Relaxed structures from a DFT study of cyclo[C(CHCH)CCCHCH] adsorbed on Al-terminated NiAl(100)

They can include metastable forms and reference structures, such as a clean host or a free molecule. Learned potentials proposed many of the starting structures, and made any amorphous part.

A slab (Al48C7H4Ni36), relaxed in rev-vdW-DF2 with the first 48 atoms held:
95
Lattice="10.3862 0 0 -3.9947 9.5872 0 0 0 27.5" pbc="T T F"
Al 1.997 0.4 6
Al 5.992 1.198 6
Al -0.399 1.997 6
Al 3.595 2.796 6
Al 7.59 3.595 6
Al 1.198 4.394 6
Al 5.193 5.193 6
Al -1.198 5.992 6
Al 2.796 6.791 6
Al 6.791 7.59 6
Al 0.399 8.389 6
Al 4.394 9.188 6
Ni 0 0 7.44
Ni 3.995 0.799 7.44
Ni 7.989 1.598 7.44
Ni 1.598 2.397 7.44
Ni 5.593 3.196 7.44
Ni -0.799 3.995 7.44
Ni 3.196 4.794 7.44
Ni 7.19 5.593 7.44
Ni 0.799 6.392 7.44
Ni 4.794 7.19 7.44
Ni -1.598 7.989 7.44
Ni 2.397 8.788 7.44
Al 1.997 0.4 8.881
Al 5.992 1.198 8.881
Al -0.399 1.997 8.881
Al 3.595 2.796 8.881
Al 7.59 3.595 8.881
Al 1.198 4.394 8.881
Al 5.193 5.193 8.881
Al -1.198 5.992 8.881
Al 2.796 6.791 8.881
Al 6.791 7.59 8.881
Al 0.399 8.389 8.881
Al 4.394 9.188 8.881
Ni 0 0 10.321
Ni 3.995 0.799 10.321
Ni 7.989 1.598 10.321
Ni 1.598 2.397 10.321
Ni 5.593 3.196 10.321
Ni -0.799 3.995 10.321
Ni 3.196 4.794 10.321
Ni 7.19 5.593 10.321
Ni 0.799 6.392 10.321
Ni 4.794 7.19 10.321
Ni -1.598 7.989 10.321
Ni 2.397 8.788 10.321
Al -1.22 5.98 11.746
Al 0.402 8.414 11.745
Al 1.977 0.461 11.785
Al 5.966 1.173 11.776
Al -0.392 2.011 11.797
Al 3.59 2.773 11.81
Al 7.604 3.63 11.776
Al 1.218 4.317 11.766
Al 5.213 5.208 11.811
Al 2.876 6.803 11.765
Al 6.727 7.585 11.786
Al 4.385 9.177 11.797
Ni 0.874 6.343 12.947
Ni -1.665 8.036 13.035
Ni 10.371 0.011 13.241
Ni 7.948 1.627 13.162
Ni 5.633 3.17 13.209
Ni 3.191 4.798 13.204
Ni -0.72 4.023 13.299
Ni 2.402 8.707 13.296
Ni 3.899 0.785 13.389
Ni 7.168 5.688 13.392
Ni 1.592 2.381 13.485
Ni 4.808 7.203 13.486
Al -1.137 6.075 14.491
Al 0.349 8.304 14.49
Al 5.985 1.162 14.592
Al 7.622 3.618 14.593
Al -0.484 1.996 14.653
Al 3.648 2.846 14.666
Al 1.229 4.503 14.712
Al 5.168 5.127 14.667
Al 2.71 6.723 14.71
Al 4.364 9.267 14.652
Al 1.959 0.288 14.766
Al 6.882 7.671 14.767
C 0.012 6.92 15.927
C 1.24 6.104 16.175
C -2.596 8.659 16.432
H -3.411 9.203 16.942
C -0.55 7.297 17.197
C -1.723 8.079 17.389
C 1.342 6.038 17.608
H 2.131 5.515 18.151
C 0.295 6.736 18.207
H -1.978 8.251 18.444
H 0.138 6.841 19.282

A slab (Al48C7H4Ni36), relaxed in rev-vdW-DF2 with the first 48 atoms held:
95
Lattice="10.3862 0 0 -3.9947 9.5872 0 0 0 27.5" pbc="T T F"
Al 1.997 0.4 6
Al 5.992 1.198 6
Al -0.399 1.997 6
Al 3.595 2.796 6
Al 7.59 3.595 6
Al 1.198 4.394 6
Al 5.193 5.193 6
Al -1.198 5.992 6
Al 2.796 6.791 6
Al 6.791 7.59 6
Al 0.399 8.389 6
Al 4.394 9.188 6
Ni 0 0 7.44
Ni 3.995 0.799 7.44
Ni 7.989 1.598 7.44
Ni 1.598 2.397 7.44
Ni 5.593 3.196 7.44
Ni -0.799 3.995 7.44
Ni 3.196 4.794 7.44
Ni 7.19 5.593 7.44
Ni 0.799 6.392 7.44
Ni 4.794 7.19 7.44
Ni -1.598 7.989 7.44
Ni 2.397 8.788 7.44
Al 1.997 0.4 8.881
Al 5.992 1.198 8.881
Al -0.399 1.997 8.881
Al 3.595 2.796 8.881
Al 7.59 3.595 8.881
Al 1.198 4.394 8.881
Al 5.193 5.193 8.881
Al -1.198 5.992 8.881
Al 2.796 6.791 8.881
Al 6.791 7.59 8.881
Al 0.399 8.389 8.881
Al 4.394 9.188 8.881
Ni 0 0 10.321
Ni 3.995 0.799 10.321
Ni 7.989 1.598 10.321
Ni 1.598 2.397 10.321
Ni 5.593 3.196 10.321
Ni -0.799 3.995 10.321
Ni 3.196 4.794 10.321
Ni 7.19 5.593 10.321
Ni 0.799 6.392 10.321
Ni 4.794 7.19 10.321
Ni -1.598 7.989 10.321
Ni 2.397 8.788 10.321
Al 2.019 0.412 11.745
Al 6.788 7.565 11.745
Al 5.971 1.184 11.81
Al -0.419 2.075 11.765
Al 3.581 2.762 11.776
Al 7.595 3.619 11.81
Al 1.191 4.382 11.797
Al 5.219 5.219 11.776
Al -1.179 5.931 11.786
Al 2.805 6.803 11.797
Al 0.463 8.394 11.786
Al 4.314 9.176 11.765
Ni 10.311 0.05 12.947
Ni -1.531 7.944 13.036
Ni 7.994 1.595 13.202
Ni 5.553 3.222 13.209
Ni 3.238 4.766 13.162
Ni 0.813 6.382 13.243
Ni 1.519 2.37 13.298
Ni 4.788 7.273 13.297
Ni 4.017 0.704 13.391
Ni 7.286 5.608 13.391
Ni -0.793 4.013 13.486
Ni 2.382 8.775 13.486
Al 1.935 0.319 14.491
Al 6.841 7.677 14.49
Al 3.563 2.774 14.592
Al 5.201 5.231 14.592
Al 6.017 1.266 14.666
Al -0.431 1.89 14.71
Al 7.537 3.546 14.666
Al 1.283 4.396 14.653
Al 2.826 6.712 14.653
Al 4.48 9.257 14.71
Al -1.161 6.106 14.768
Al 0.308 8.309 14.768
C -3.209 9.063 15.927
C 9.943 0.293 16.174
C -0.602 7.324 16.434
H 0.213 6.781 16.945
C -2.649 8.687 17.197
C -1.476 7.905 17.39
C 9.84 0.359 17.605
H 9.05 0.883 18.147
C -3.495 9.248 18.206
H -1.221 7.734 18.445
H -3.341 9.142 19.281

A slab (Al48C7H4Ni36), relaxed in rev-vdW-DF2 with the first 48 atoms held:
95
Lattice="10.3862 0 0 -3.9947 9.5872 0 0 0 27.5" pbc="T T F"
Al 1.997 0.4 6
Al 5.992 1.198 6
Al -0.399 1.997 6
Al 3.595 2.796 6
Al 7.59 3.595 6
Al 1.198 4.394 6
Al 5.193 5.193 6
Al -1.198 5.992 6
Al 2.796 6.791 6
Al 6.791 7.59 6
Al 0.399 8.389 6
Al 4.394 9.188 6
Ni 0 0 7.44
Ni 3.995 0.799 7.44
Ni 7.989 1.598 7.44
Ni 1.598 2.397 7.44
Ni 5.593 3.196 7.44
Ni -0.799 3.995 7.44
Ni 3.196 4.794 7.44
Ni 7.19 5.593 7.44
Ni 0.799 6.392 7.44
Ni 4.794 7.19 7.44
Ni -1.598 7.989 7.44
Ni 2.397 8.788 7.44
Al 1.997 0.4 8.881
Al 5.992 1.198 8.881
Al -0.399 1.997 8.881
Al 3.595 2.796 8.881
Al 7.59 3.595 8.881
Al 1.198 4.394 8.881
Al 5.193 5.193 8.881
Al -1.198 5.992 8.881
Al 2.796 6.791 8.881
Al 6.791 7.59 8.881
Al 0.399 8.389 8.881
Al 4.394 9.188 8.881
Ni 0 0 10.321
Ni 3.995 0.799 10.321
Ni 7.989 1.598 10.321
Ni 1.598 2.397 10.321
Ni 5.593 3.196 10.321
Ni -0.799 3.995 10.321
Ni 3.196 4.794 10.321
Ni 7.19 5.593 10.321
Ni 0.799 6.392 10.321
Ni 4.794 7.19 10.321
Ni -1.598 7.989 10.321
Ni 2.397 8.788 10.321
Al 5.216 5.135 11.737
Al 2.734 6.79 11.737
Al 6.829 7.582 11.733
Al 4.372 9.22 11.732
Al 2.046 0.397 11.761
Al 5.98 1.205 11.828
Al -0.42 2.041 11.761
Al 3.606 2.785 11.787
Al 7.6 3.59 11.826
Al 1.184 4.4 11.787
Al -1.187 5.983 11.828
Al 0.391 8.396 11.827
Ni 4.762 7.143 12.939
Ni 0.028 0.043 13.015
Ni 3.227 4.841 13.149
Ni 1.575 2.362 13.197
Ni 7.11 5.618 13.27
Ni 2.45 8.724 13.27
Ni 3.908 0.845 13.383
Ni 8.035 1.617 13.396
Ni 5.567 3.215 13.373
Ni -0.723 3.933 13.384
Ni 0.826 6.375 13.373
Ni -1.599 8.038 13.398
Al 6.705 7.646 14.492
Al 4.478 9.131 14.491
Al 5.988 1.158 14.633
Al 3.527 2.878 14.645
Al 1.3 4.363 14.645
Al -1.234 5.973 14.634
Al 1.863 0.417 14.742
Al -0.333 1.88 14.742
Al 7.59 3.65 14.659
Al 5.127 5.294 14.686
Al 2.915 6.768 14.687
Al 0.449 8.411 14.659
C 5.315 7.978 15.926
C 4.501 6.75 16.166
C 0.657 0.99 16.418
H 1.203 1.807 16.92
C 5.692 8.534 17.197
C 0.083 0.12 17.383
C 4.435 6.638 17.597
H 3.913 5.846 18.135
C 5.133 7.682 18.203
H 0.263 0.379 18.436
H 5.24 7.831 19.279
